First-principles data

DFT-PBEsol run on D022 niobium trialuminide (I4/mmm) finished: density of states within about 0.4 eV of the Fermi level = 0.177 states/eV per atom
r²SCAN+SOC run on Hf6BGe2 (P31m) finished: density of states within about 0.4 eV of the Fermi level = 0.576 states/eV per atom
DFT-HSE06 run on Ba4AgZn3 (Pmm2) finished: density of states within about 0.4 eV of the Fermi level = 0.809 states/eV per atom
HISS run on Mg9Zr3Zn2Cu22 (P31m), far pair finished: density of states within about 0.4 eV of the Fermi level = 0.321 states/eV per atom
HSEsol run on Mo3TiS2Se6 (Cm), Bi substitutional on S (next to 1 Mo and 2 Ti), substitution level 1/4 finished: density of states within about 0.4 eV of the Fermi level = 0.210 states/eV per atom
DFT-r2SCAN run on PdIrSr2O6 (P-1), neutral Li in an interstitial position, 30-atom simulation cell finished: density of states within about 0.4 eV of the Fermi level = 0.224 states/eV per atom, spin polarisation near the Fermi level = -79.47 %, net spin moment of the cell = 8 μB, largest spin moment on one atom = 1.171 μB
DFT-r2SCAN run on Al2Pt2FeMnTi2 (P-4m2), neutral Ti on the Fe site, 32-atom simulation cell finished: density of states within about 0.4 eV of the Fermi level = 0.671 states/eV per atom, spin polarisation near the Fermi level = -15.72 %, net spin moment of the cell = 17.88 μB, largest spin moment on one atom = 3.077 μB
DFT (LDA) run on Ti2O3 (Immm), Zr substituting for Ti, 12.5% Zr finished: density of states within about 0.4 eV of the Fermi level = 0.484 states/eV per atom